ωB97M-V/SMD//B3LYP-D4 predicts that the second transition state in the aqueous cleavage of the Si-C bond of SiF3-CH2SiH3 (a cluster model of SiC or SiCO) by OH⁻ with N(CH3)4⁺ (3 further explicit waters, etchant at 1 mol/L, its parts already together, associative path; at this point: Si-O forms, Si-C breaks and H transfer) has a Si-C Wiberg bond order (bond to the leaving group) of 0.32, an intrinsic atomic orbital charge on the central Si of 1.94 e, an intrinsic atomic orbital charge on the leaving C of -1.10 e and a Si-O Wiberg bond order (forming bond) of 0.42.